Simulation summary

PBEsol predicts that ordered Sc0.5In0.5N (P3m1) (at 5 GPa) has an elastic stiffness constant C44 of 50.85 GPa, a polycrystalline transverse sound velocity of 2.786 km/s and an elastic Debye temperature θ_D of 385.7 K. PET-OMat-S (machine-learned potential) gives TiTaRu2 (P4/mmm) an elastic stiffness constant C44 of 82.16 GPa. PET-OMat-S (machine-learned potential) predicts that Zr2Nb3C2N3 (R3m) (+1% biaxial strain in the (11-20) plane) has a strain-induced change in total energy of 3.329 meV atom⁻¹ and a direction-averaged in-plane stress σ_ip (positive for tension) of 4.521 GPa. RPBE gives FeCoNi2 (Pmm2) a magnetic moment per atom of 1.43 μB/atom.